First-principles data

[DFT (PBE)] InGaPAs (Pmm2), +1.5% biaxial strain in the (001) plane: energy difference ΔE with respect to the unstrained lattice = 3.000 meV per atom, direction-averaged in-plane stress σip (positive for tension) = 1.318 GPa
[SevenNet-0 (machine-learned potential)] Cu2TlSe2O10 (C2/m), -3% biaxial strain in the (001) plane (remark: doubtful: it relaxed to a cell whose proportions differ from the given one's by over 8%): energy difference ΔE with respect to the unstrained lattice = 3.961 meV per atom, direction-averaged in-plane stress σip (positive for tension) = -1.275 GPa
[SevenNet-l3i5 (machine-learned potential)] Bi1 Ge1 Sb1 Te4 (P2, #3), -1.2% biaxial strain parallel to (001): energy difference ΔE with respect to the unstrained lattice = 1.006 meV per atom, direction-averaged in-plane stress σip (positive for tension) = -0.405 GPa
[DFT (PBEsol)] α-quartz germanium(IV) oxide, +1.5% strain along [1-100], no Poisson relaxation: energy difference ΔE with respect to the unstrained lattice = 0.251 meV per atom, tension-positive uniaxial stress = 0.815 GPa
[CHGNet 0.3.0 (machine-learned potential)] theta-CuGa2 (P4/mmm, #123), +1.5% strain along [110], no Poisson relaxation: energy difference ΔE with respect to the unstrained lattice = 0.827 meV per atom, tension-positive uniaxial stress = 0.942 GPa
[MACE-MPA-0 (machine-learned potential)] zircon-type bismuth vanadium tetraoxide, biaxially strained by +2.4% in the (001) plane, cell otherwise fixed: energy difference ΔE with respect to the unstrained lattice = 9.902 meV per atom, direction-averaged in-plane stress σip (positive for tension) = 4.029 GPa
[SevenNet-0 (machine-learned potential)] In1 N8 Sc1 Y6 (C2/m, #12), ε_[100] = +4.5%, uniaxial: energy difference ΔE with respect to the unstrained lattice = 21.34 meV per atom, tension-positive uniaxial stress = 11.02 GPa
[PET-MAD-S 1.6+D3(BJ) (machine-learned potential)] rock-salt aluminium nitride, -2% biaxial strain parallel to (001): energy difference ΔE with respect to the unstrained lattice = 10.07 meV per atom, direction-averaged in-plane stress σip (positive for tension) = -10.48 GPa